YMgZn2 (space group Fm-3m, no. 225) by DFT-PBEsol → resistivity ρ at 300 K 12 micro-ohm cm
CsGaOCl2 (space group Pbcm), temperature: 300 by Boltzmann equation in PET-MAD, on a structure that the potential relaxed and DFT didn't → mean lattice thermal conductivity κL at 300 K (BTE, machine learning potential) 0.78 W/(m K), maximum directional lattice thermal conductivity κ_lat at T = 300 K (BTE with MLIP force constants) 1.45 W/(m K), smallest principal value of the MLIP-based BTE lattice thermal conductivity tensor at 300 K 0.44 W/(m K), κL,max/κL,min at 300 K (MLIP, BTE) 3.34, Tr(κL)/3 of the isotope-pure crystal at 300 K from the phonon Boltzmann equation with an ML interatomic potential 0.79 W/(m K), phonon ⟨Γ/ω⟩ at 300 K (MLIP, BTE) 4.9 %
BiScO3 (space group R3m) by DFT-HSE06 → theoretical band-gap energy 4.3 eV
CaMgF4 (space group Cmc21) by DFT-r2SCAN → static dielectric constant ε0 12
Ca6Hg2Zn6F25 (space group P-1, no. 2) by DFT-r2SCAN → E_form -3.2 eV per atom
GaPO4 (space group I-4, no. 82) by DFT-r2SCAN → maximum zone-center phonon frequency without the nonanalytic correction 1063 cm-1, frequency ω of the phonon with the highest Raman intensity 404 cm-1, absolute Raman efficiency of the dominant line at wavenumbers greater than 50 cm⁻¹ 84.7 10⁻⁹ per cm and steradian, differential Raman cross-section per unit volume summed over all non-LO lines above 50 cm⁻¹ 156.2 10⁻⁹ per cm and steradian, Raman peak area ratio A_strongest/A_total for non-LO modes above 50 cm⁻¹ 54 %
Ra2CaCl6 (space group P-62m, no. 189) by DFT-r2SCAN → ε_inf 3.18
YCr2Ga (space group Fm-3m, no. 225) by r2SCAN+rVV10 → electron density-of-states effective mass 1.89 mₑ, minimum directional electron effective mass 0.45 mₑ, largest principal value of the conduction-band effective mass tensor 0.45 mₑ, energy of the next band above the CBM at the same k-point, relative to the CBM 1.12 eV, m*_DOS,h 1.51 mₑ, minimum eigenvalue of the hole effective-mass tensor 0.78 mₑ
MgMoPt (space group F-43m) by DFT-r2SCAN → total solar absorptance of a smooth, flat surface 38 %, localized surface plasmon resonance quality factor −ε1/ε2 at 633 nm 0.42, R(633 nm) 69 %, daylight transmittance at a film thickness of 10 nm 18 %
NaSnN (space group P6_3mc, no. 186) by rev-vdW-DF2 → ρ_calc 4.90 g/cm³, energy relative to competing phases 5 meV atom⁻¹
SnBrF (space group Cmce, no. 64) by DFT-r2SCAN → ε_inf 4.72
Sc3HfC2 (space group R-3m) by DFT-r2SCAN → total solar absorptance of a smooth, flat surface 57 %, localized surface plasmon resonance quality factor −ε1/ε2 at 633 nm 0.00, R(633 nm) 46 %, daylight transmittance at a film thickness of 10 nm 35 %, 633 nm reflectivity contrast between light polarizations 2 points, ratio of the second-largest to the largest principal plasma energy 1
ScO(OH)·H2O (space group Pmn2_1, no. 31) by r2SCAN+D4 → mean atomic volume 11 Å³/atom
LiBaAuSbAs (space group P4/nmm, no. 129) by DFT-r2SCAN → magnetic moment 0.0 μB/atom
GeOS (space group Cmc2_1, no. 36) by DFT-HSE06 → theoretical lowest direct bandgap 4.22 eV
Ti2CN (space group R-3m) by DFT-r2SCAN → frequency of the lowest-lying optic mode at the zone centre 220 cm-1, maximum zone-center phonon frequency without the nonanalytic correction 715 cm-1
Zr6N (space group R-3) by DFT-r2SCAN → transport spin polarization (negative if minority spins dominate) 0.0 %
CdGa2HfN4 (space group R3m) by r2SCAN+rVV10 → mean atomic volume 12 Å³/atom
Li2Pt2CuZn (space group P-6m2, no. 187) by DFT-PBEsol → magnetic moment 0.0 μB/atom
ZrBrClF (space group P2_1/m, no. 11) by rev-vdW-DF2 → mean atomic volume 25 Å³/atom
TmAlB4 (space group Pbam, no. 55) by DFT-r2SCAN → ρ_calc 6.68 g/cm³, energy relative to competing phases -23 meV atom⁻¹, electronic density of states at the Fermi level N(EF) 0.09 per eV per atom
LaPt (space group Pnma, no. 62) by DFT-r2SCAN → magnetic moment 0.0 μB/atom
Ti4RhPd (space group Cmmm, no. 65) by DFT-r2SCAN → E_form -0.5 eV per atom
Sm4Mn2Sb3O4 (space group I4/mmm) by DFT-r2SCAN (remark: 4f levels left out) → theoretical band-gap energy 0.0 eV
Cs2HfO3 (space group Cmcm, no. 63) by r2SCAN+rVV10 → mean atomic volume 25 Å³/atom
GdCo3B2 (space group P6/mmm, no. 191) by PBEsol, quasi-harmonic to first order → αL (directional mean, 300 K, PBEsol) 7.9 ×10⁻⁶ K⁻¹, PBEsol mean coefficient of linear thermal expansion (CLTE) between 300 and 1000 K 9.3 ×10⁻⁶ K⁻¹, Grüneisen γ (PBEsol, 300 K) 1.57, isochoric thermal pressure coefficient at 300 K calculated with the PBEsol functional 5.17 MPa/K
MAX-phase V2GeC by DFT-r2SCAN → magnetic moment 0.0 μB/atom
MnSe2 (space group Pnnm, no. 58) by r2SCAN+rVV10 → E_form -0.6 eV per atom; vs measured: MnSe2 (Pa-3): formation enthalpy = -180.5 kJ/mol (298 K)
Pt3C2O2 (space group P-31m, no. 162) by r2SCAN+rVV10 → width of the hyperbolic energy window 1.39 eV, chroma 5, color coordinate L* 68, CIE a* 3, b* color value (+ yellow, − blue) 5, minimum plasma frequency over polarization directions 0.10 eV
PbICl (space group Pnma, no. 62) by r2SCAN, of the electrons alone, at long wavelengths → birefringence δ 0.122, n 2.574
Zn2H4C(CO3)(OH)2 (space group Cmm2) by DFT-r2SCAN → mean atomic volume 11 Å³/atom
TlAgTe (space group Pnma, no. 62) by DFT-r2SCAN → ρ_calc 8.54 g/cm³, energy relative to competing phases -11 meV atom⁻¹, energy of cohesion 2.67 eV per atom